Computed values

Calculations on the (010) surface of MgCdO2 (Pmmn) (9.0 Å film) with r2SCAN+D3(BJ) yield an E_vac − E_CBM of 3.2 eV.
With r2SCAN+rVV10, we obtain for a (001)-oriented surface of monoclinic GeO2 (germanium(IV) oxide) (C2/m) (film thickness 6.0 Å) an E_vac − E_CBM of 5.2 eV.
With DFT-PBEsol, we obtain for P substituting for S (site 2 of 6) in a sheet of W4MoS6Te4 (1 in 18) (remark: doubtful) an E_vac − E_CBM of 4.8 eV.
Calculations on a 2D sheet of Ge2Bi2Se5 with DFT-PBEsol yield an E_vac − E_CBM of 4.9 eV.
With DFT-HSE06, we obtain for a (100)-oriented tetragonal SnCrO4 surface (I-4m2) (film thickness 5.7 Å) an E_vac − E_CBM of 5.6 eV.
Calculations on a (110)-oriented orthorhombic Y2CaSe4 surface (Imma) (film thickness 5.8 Å) with DFT-PBEsol yield an E_vac − E_CBM of 3.4 eV.
With DFT-HSE06, we obtain for a (11-20)-oriented trigonal Al4PAsSb2 surface (P3m1) (film thickness 8.3 Å) an E_vac − E_CBM of 3.7 eV.
With DFT (LDA), we obtain for the (100) surface of CaPb4S5 (Immm) (8.3 Å film) an E_vac − E_CBM of 3.2 eV.
With vdW-DF3-opt2, we obtain for the (001) surface of Cs2CaF4 (I4/mmm) (14.7 Å film) an E_vac − E_CBM of 1.2 eV.
With DFT-r2SCAN, we obtain for a (101)-oriented surface of tetragonal KMnCl3 (potassium manganese trichloride) (P4/mbm) (film thickness 8.1 Å) (remark: not the ground state) an E_vac − E_CBM of 3.3 eV.
With DFT-HSE06, we obtain for a (100)-oriented tetragonal Hg2CdS3 surface (I-4m2) (film thickness 6.2 Å) an E_vac − E_CBM of 4.2 eV.
Calculations on a (10-11)-oriented rhombohedral Ag2SrLi2P2 surface (R-3m) (film thickness 3.7 Å) with DFT-r2SCAN yield an E_vac − E_CBM of 2.9 eV.